Simulation summary

compound, symmetry, case, theory, remark, result
NiOS2Sr, Cmcm, -, DFT (LDA), doubtful: it includes the strain energy of another functional's geometry, E_form -1.35 eV per atom
ScCoNiGe2, I-4m2, "(100) surface, 3.8 Å film", PET-OMat-S (machine-learned potential), -, surface energy σ 1.35 J m⁻²
TiVO4, C2221, "(110) surface, 9.2 Å film", DFT (r2SCAN), "doubtful: the cells may differ in a second way, such as a distortion that only some of them made, so their differences needn't come from the stated change", electron affinity χ 4.88 eV
RbCl3, R-3m, "F substituting for Cl (2-fold site), 8.33% F", hybrid DFT (HSE06), -, calculated HOMO-LUMO energy gap ΔEHL 3.119 eV
IrPt, P4/nmm, -, r²SCAN+SOC, -, V/N 14.8 A^3/atom
Mg4Pt2Y, P4_2/mnm, "neutral Pt vacancy (V_Pt), 28-atom cell, from the pure elements", MACE-MPA-0 (machine-learned potential), -, defect formation energy 2.62 eV
AgCdIn2NaS6Zn, Pm, -, DFT (LDA), -, calculated band gap Eg 0.31 eV
Ag4Cu3, I4/mmm, "(001) surface, 12.6 Å film", PET-MAD-S 1.6 (machine-learned potential), -, surface energy σ 1.04 J m⁻²